With rev-vdW-DF2, we obtain for the reaction Mo(PhEt)2* → Mo(cyclo[C(CHCH3)CHCHCHCHCH])(PhEt)* + H* on Mo(110) (PhEt: ethylbenzene) a C-H bond length in the transition state (breaking bond) of 1.47 Å, a transition-state imaginary-mode wavenumber with immobile slab atoms, sign dropped of 894 1/cm, a q_ads(TS), net Bader charge of -0.79 e and a ZPE difference between transition state and initial state of -0.14 eV.
Calculations on the reaction cyclo[C(CH2CH2)CH(O)CHCHCHCH]* + O* → cyclo[C(CHCH2)CH(O)CHCHCHCH]* + OH* on Ru(10-15) with rev-vdW-DF2 (remark: a lower path, on which other bonds change too, may exist) yield a C-H bond length in the transition state (breaking bond) of 1.35 Å, a length of the forming H-O bond in the transition state of 1.19 Å, a transition-state imaginary-mode wavenumber with immobile slab atoms, sign dropped of 1306 1/cm, a q_ads(TS), net Bader charge of -1.58 e and a ZPE difference between transition state and initial state of -0.17 eV.